DFT results

Calculations on Ge replacing Ga neighboring Sc replacing Ga in GaN (charge +1, atom: Sc with 4 N at 2.05 to 2.10 Å, part of the defect) with r2SCAN ΔSCF (remark: such values missed their lab check, which had only other elements) yield a Sc 2p BE shift referenced to the scandium-on-gallium defect with charge 0 of 0.51 eV, an initial-state contribution to the Sc 2p core-level shift relative to substitutional Sc on the Ga site in charge state 0 of 0.52 eV and a core-hole screening contribution to the Sc 2p binding-energy shift with respect to substitutional Sc_Ga with charge 0 of -0.01 eV.
Calculations on Sc replacing Hf neighboring the O vacancy in monoclinic HfO2 (charge +1, on the O site with 3 Hf at 2.04 to 2.14 Å, atom: Sc with 6 O at 2.05 to 2.24 Å, part of the defect) with PBEsol ΔSCF on r2SCAN geometries (remark: such values missed their lab check, which had only other elements) yield a Sc 2p BE shift referenced to the scandium-on-hafnium defect with charge -1 of 0.51 eV.